Simulation summary

Task: estimate the r2SCAN result for MgTiV$_{2}$N$_{4}$ [No. 51].
Answer: shear modulus of elasticity 217 GPa and tensile modulus 520 GPa

Task: estimate the r2SCAN result for NaSrAs [No. 189].
Answer: shear modulus of elasticity 29 GPa and tensile modulus 69 GPa

Task: estimate the r2SCAN result for Ru$_{2}$BP [No. 31].
Answer: shear modulus of elasticity 114 GPa and tensile modulus 300 GPa

Q: What does r2SCAN give for TiVAs [No. 139]?
A: The shear modulus of elasticity is 72 GPa and the tensile modulus is 188 GPa.

Q: What does r2SCAN+rVV10 give for TlCuO$_{2}$ [No. 63]?
A: The shear modulus of elasticity is 13 GPa and the tensile modulus is 35 GPa.

Task: estimate the PBE result for NaOH [R-3].
Answer: shear modulus of elasticity 3.5 GPa and tensile modulus 10 GPa

Task: estimate the r2SCAN+rVV10 result for hexagonal Pd$_{2}$As.
Answer: shear modulus of elasticity 18 GPa and tensile modulus 51 GPa

Q: What does r2SCAN+U give for tetragonal TiAlAc$_2$O$_6$ [I4/mmm, #139]?
A: The shear modulus of elasticity is 89 GPa.

Task: estimate the r2SCAN result for VSiP [No. 129].
Answer: shear modulus of elasticity 129 GPa and tensile modulus 309 GPa

Task: estimate the r2SCAN result for Pd$_{5}$Bi$_{4}$ [No. 25].
Answer: shear modulus of elasticity 23 GPa and tensile modulus 64 GPa

Q: What does r2SCAN give for orthorhombic magnesium germanium nitride?
A: The shear modulus of elasticity is 92 GPa and the tensile modulus is 232 GPa.

Task: estimate the PBE result for SrRu$_{6}$As$_{4}$ [No. 187].
Answer: shear modulus of elasticity 89 GPa and tensile modulus 229 GPa

Task: estimate the r2SCAN result for Be$_{5}$NiN$_{3}$ [No. 187].
Answer: shear modulus of elasticity 61 GPa and tensile modulus 165 GPa

Q: What does r2SCAN give for YAl$_{3}$C$_{3}$ [No. 160]?
A: The shear modulus of elasticity is 131 GPa and the tensile modulus is 310 GPa.

Q: What does r2SCAN give for LaPtZn [No. 62]?
A: The shear modulus of elasticity is 19 GPa and the tensile modulus is 53 GPa.

Q: What does r2SCAN+rVV10 give for InGaAs$_{2}$ [No. 122]?
A: The shear modulus of elasticity is 37 GPa and the tensile modulus is 93 GPa.

Q: What does r2SCAN give for Zr2NiRh5B2 [I4/mmm]?
A: The shear modulus of elasticity is 61 GPa and the tensile modulus is 169 GPa.

Q: What does r2SCAN+rVV10 give for lithium metavanadate (LiVO$_{3}$) [No. 11]?
A: The shear modulus of elasticity is 37 GPa and the tensile modulus is 92.3 GPa.

Q: What does r2SCAN give for CdTe$_{2}$ [No. 205]?
A: The shear modulus of elasticity is 16 GPa and the tensile modulus is 43 GPa.

Task: estimate the r2SCAN result for Ti$_{5}$VGe$_{2}$B [No. 38].
Answer: shear modulus of elasticity 108 GPa and tensile modulus 264 GPa

Q: What does r2SCAN give for La$_{2}$Ni$_{2}$Zn [No. 71]?
A: The shear modulus of elasticity is 19 GPa and the tensile modulus is 53 GPa.

Q: What does r2SCAN give for K$_{2}$CuTaS$_{4}$ [No. 70]?
A: The shear modulus of elasticity is 11 GPa and the tensile modulus is 28 GPa.

Q: What does r2SCAN+rVV10 give for KTlI$_{2}$ [No. 38]?
A: The shear modulus of elasticity is 8 GPa and the tensile modulus is 20 GPa.

Q: What does PBE give for NiAs-type VS [P63/mmc]?
A: The shear modulus of elasticity is 123 GPa and the tensile modulus is 295 GPa.

Task: estimate the r2SCAN result for LaTc$_{3}$Si$_{2}$ [No. 191].
Answer: shear modulus of elasticity 51 GPa and tensile modulus 139 GPa

Q: What does r2SCAN+U give for nickel pyrophosphate (Ni$_{2}$P$_{2}$O$_{7}$) [No. 12]?
A: The shear modulus of elasticity is 68 GPa and the tensile modulus is 178 GPa.

Q: What does PBE give for DyPtAuIn [P4/nmm]?
A: The shear modulus of elasticity is 12.7 GPa and the tensile modulus is 37 GPa.

Q: What does r2SCAN+rVV10 give for orthorhombic ThTl$_3$F$_7$ [Cmcm, #63]?
A: The shear modulus of elasticity is 19 GPa and the tensile modulus is 51 GPa.

Q: What does r2SCAN give for CoPS [P213]?
A: The shear modulus of elasticity is 139.4 GPa and the tensile modulus is 324 GPa.

Task: estimate the r2SCAN result for SrRh$_{2}$Si$_{2}$ [No. 139].
Answer: shear modulus of elasticity 71 GPa and tensile modulus 170 GPa

Q: What does r2SCAN give for CoAlSi [No. 139]?
A: The shear modulus of elasticity is 86 GPa and the tensile modulus is 219 GPa.

Task: estimate the r2SCAN result for Li$_{4}$ScRhSn$_{2}$ [No. 160].
Answer: shear modulus of elasticity 33 GPa and tensile modulus 83 GPa